clean TiN(100) versus NH2/NH-terminated amorphous Si3N4 (4.3 and 4.3 nm⁻², respectively), initial uptake of bis(cyclopentadienyl)ruthenium after the inhibitor ethanol (100 Pa; a layer with a one-molecule gap in each cell wherever it stays), gas-phase precursor at a pressure of 10 Pa by transition-state theory on rev-vdW-DF2//r²SCAN+rVV10 (no better than guessing on published processes) (remark: this method missed its lab check on sticking probabilities; first steps on ideal surfaces, not a film's selectivity; one patch of a glass that a learned potential made; the limits are for a further step that takes 1 s or no time; the slab has a lower form; this approach missed its lab check on selectivity; uptake on Si3N4 is rough; uptake on TiN(100) may be too low) → lower limit of log10 of the uptake rate on TiN(100) over that on Si3N4 (150 °C) -13.0, lower limit of log10 of the uptake rate on TiN(100) over that on Si3N4 (250 °C) -12.7, lower limit of log10 of the uptake rate on TiN(100) over that on Si3N4 (350 °C) -12.5, upper limit of log10 of the uptake rate on TiN(100) over that on Si3N4 (150 °C) -1.1, upper limit of log10 of the uptake rate on TiN(100) over that on Si3N4 (250 °C) -0.7, upper limit of log10 of the uptake rate on TiN(100) over that on Si3N4 (350 °C) -0.5